Computed values

VPtTe4 (space group #10), under +2.25% shear between [100] and [010] by optB88-vdW => magnetic moment 0.27 μB/atom